crystal & symmetry & system & theory & remark & result \\
\hline
reaction Ru(EtCp)2* → Ru(EtCp)* + (EtCp)* on Al-terminated RuAl(100) precovered with 1.9 CH3CH(CH2)CH3 per nm² & - & surface cell area 1.61 nm² & harmonic transition-state theory on optB88-vdW//rev-vdW-DF2 & the same calculation in rev-vdW-DF2 missed its lab check on clean surfaces' barriers; the path may rise further; only an estimate, as no saddle converged; may be too fast, as any rise to the separated fragments isn't counted & decadic logarithm of the forward rate coefficient in s⁻¹ at 200 °C -13.6; decadic logarithm of the forward rate coefficient in s⁻¹ at 300 °C -9.1; decadic logarithm of the forward rate coefficient in s⁻¹ at 400 °C -6.0; decadic logarithm of the reactive sticking coefficient at 300 °C in the absence of blocking by the layer -14.7 \\
gas-phase protolysis Hf(N(CH3)2)4 + CH3CH(CH3)OH → Hf(CH3CH(CH3)O)(N(CH3)2)3 + HN(CH3)2 & - & - & transition-state theory with Eckart tunneling on ωB97M-V//ωB97X-D3(BJ) & this method missed its lab check on rates; overstated, as the saddle lies below the reactants & log10 of the per-collision reaction probability at 100 °C in the high-pressure limit -0.6; log10 of the per-collision reaction probability at 200 °C in the high-pressure limit -1.9; log10 of the per-collision reaction probability at 300 °C in the high-pressure limit -2.8; log10 of the per-collision reaction probability at 400 °C in the high-pressure limit -3.4 \\
hexagonal SiC & #186 & Si-site Cr impurity at the basal 30° Shockley partial dislocation with C core, 4H polytype, Burgers vector 1/3⟨1-100⟩, line along ⟨11-20⟩, glide plane (0001), core structure: glide set, with its core atoms paired along the line, one defect per 12.3 Å of line & r²SCAN & not checked against measurements & core-site defect level (0/-1) above bulk Ev 1.39 eV; (0/-1) transition level above the bulk valence band maximum for the defect in bulk material 2.19 eV \\
gas-phase dissociation Ru(vtms)(CO)4⁺ → Ru(vtms)(CO)3⁺ + CO & - & vtms: vinyltrimethylsilane & ωB97M-V//ωB97X-D3(BJ) & not checked against measurements; far from the other functionals & 0 K dissociation energy 0.86 eV \\
free-standing Hf0.5Zr0.5O2 slab (parent phase: tetragonal P42/nmc, orientation: (101), cation layers: 6) & - & indexed on a 3.6 × 3.6 × 5.2 Å cell, Hf and Zr in alternate planes, with 2 H2O taken up on each face, doped with 2 La for Hf and 1 O vacancy per 45 Å² cell, dopants in the outermost cation layer at the face with the higher vacuum level before doping & PBEsol on r2SCAN+rVV10 geometries & the same calculation in r2SCAN+rVV10 missed its lab check; includes a lasting rearrangement of the host; the doped film is only metastable with the dopants in the middle & segregation energy E_seg relative to the centre of the film (negative if favourable) -0.513 eV per La \\
AlSb & F-43m & Bi on Al's site & DD-RSH-CAM & a charge may not be stable & upper limit of the stable charge-state range 2 e \\
Sr4Ti3O10:Sn (Ruddlesden-Popper structure, 2 Sn in place of Ti per 2 f.u.) & - & lowest-energy config. found, stress = 0, SG P21/c & GGA-PBEsol & not checked against measurements; the Ruddlesden-Popper cell can't hold tilts that may lower it; functionals give different space groups & wavenumber of the lowest-lying optic mode at the Brillouin-zone centre (34-atom cell, no LO–TO splitting) 44 1/cm; highest zone-centre optical phonon frequency in the 34-atom cell without LO-TO splitting 782 1/cm \\
α-cristobalite SiO2(101) surface with 4.9 single silanol groups per nm² & - & band of the antisymmetric C-H stretch of CH3 bonded to N (the lower in wavenumber of 2 such; 5 modes per cell) at the reacting site after the step La-O-H* + Hf(NMe2)4 → La-O-Hf(NMe2)3* + HNMe2 (earlier: LaCp3 binds at O-H and loses Cp as CpH, then H2O replaces the grafted group's Cp with OH, releasing CpH (twice)), cell area 1.6 nm² & GGA-PBEsol & such values missed their lab check in r2SCAN+rVV10; another conformer than in r2SCAN+rVV10; other bonds also changed, which the equation doesn't show; the product may have lower forms & harmonic band position averaged over modes with intensities as weights 2901 1/cm \\
V_O near the a-La2O3/a-SiO2 interface & - & d = 4.1 Å from interface 1 into a-La2O3, local coordination 4 × La & TASK & one site in one model; shallow levels aren't counted; a nearby site is lower; a lower state of another sort isn't counted; a lower structure may be missing & equilibrium charge state for EF = E_VBM of a-La2O3 2 e; thermodynamically stable charge state for EF at the a-La2O3 CBM 0.00 e \\
amorphous In-Zn-O with In:Zn = 1:2 & - & In atom (bonded to 6 O; 3.96 Å from the defect) at an O vacancy holding one H (charge +1; as H on metal; the missing O was bonded to 2 In and 2 Zn; nearest metals Zn at 1.9 Å, In at 2.3 Å, Zn at 2.6 Å, In at 2.7 Å and Zn at 3.1 Å) & r²SCAN & not checked against measurements; a learned potential made the glass; without the cell's charged background, about 0.2 eV higher per unit of positive charge; with the core hole its sign may differ & In 1s BE shift (initial state only) vs. mean In BE of the defect-free film 0.03 eV; ΔEB(In 1s, initial state) with respect to the same site in the defect-free cell 0.06 eV \\
O/InP(110) with 0.7 O atoms nm⁻² adsorbed on the originally clean surface & - & removal of one surface atom as PO(g), 1.47 nm² surface cell & RPBE//r2SCAN+rVV10 & not checked against measurements; an upper bound; this coverage is unstable against its neighbours, or a lower structure was missed & minimum removal energy over the sites sampled, any ligands coming from the surface 2.57 eV \\
reaction Ru(cod)(CO)3* → Ru(cod)(CO)2* + CO* on Ru(0001) precovered with 1.3 cod per nm² & - & 1.59 nm² cell, cod: 1,5-cyclooctadiene & harmonic transition-state theory on optB88-vdW//rev-vdW-DF2 & the same calculation in rev-vdW-DF2 missed its lab check on clean surfaces' barriers; an adsorbed state may be short-lived; no saddle, as the path falls straight to the products; may be too fast, as any rise to the separated fragments isn't counted & decadic logarithm of the forward rate coefficient in s⁻¹ at 200 °C 13.0; decadic logarithm of the forward rate coefficient in s⁻¹ at 300 °C 13.1; decadic logarithm of the forward rate coefficient in s⁻¹ at 400 °C 13.1 \\
amorphous In-Ga-O with In:Ga = 1:2 & - & O vacancy with one H 3.7 Å away (charge 0; as H on metal; the missing O was bonded to 3 Ga; the metals nearest to the vacant site are Ga at 1.8 Å, Ga at 1.9 Å, In at 2.7 Å, Ga at 2.9 Å and Ga at 3.8 Å) & LAK on r2SCAN geometries & not checked against measurements; a learned potential made the glass; this form is never the stable one in HSE06 & overall ESR hyperfine broadening from In, Ga and H nuclei (standard deviation σ) 109.9 mT; standard deviation of the full EPR spectrum due to In, Ga and H hyperfine splittings excluding the largest-contributing nucleus 16.5 mT; participation ratio P of the spin distribution (~180-atom cell, whole cell = 1) 0.033 \\
θ-Al2O3 & - & N–vacancy complex (N(O)–V(Al)), charge -2, spin 1, on the Al site with 4 O at a mean 1.77 Å and the O site with 3 Al at a mean 1.83 Å, about Cs symmetry, nucleus: Al with 6 O at 1.81 to 2.08 Å, part of the defect, 6.33 Å from the atom with the most spin & DD-PBE0 on HSE06 geometries & the isotropic part lacks core polarization & ²⁷Al isotropic hyperfine coupling constant 0.00 MHz; axial part b of the aluminum-27 hyperfine interaction (A∥ = A_iso + 2b) 0.07 MHz \\
monoclinic BiSbTe3 & #10 & Al dopant on a Sb site (Al(Sb)), alloy with ordered site occupancies, growth conditions best suited to forming the defect, μ_Al − μ_Al(elemental) = -1.28 eV, μ_Sb − μ_Sb(elemental) = -0.29 eV & r2SCAN+rVV10 with HSE06 band edges & an unsure finite-size correction; not checked against measurements & E_f(q = 0, EF = E_VBM) 0.43 eV; formation energy with the Fermi level at midgap 0.43 eV \\
interstitial hydrogen in amorphous indium gallium tin oxide (In:Ga:Sn = 4:1:1) & - & structure 1, 155 atoms per cell, EF = EC, μ = ½E(H2) & DD-PBE0 & a learned potential made the glass; the activation energy is too high, to judge by measurements on In-Ga-Zn oxides & ΔEf(min) + ΔEm(long-range) for charge state +1 0.21 eV \\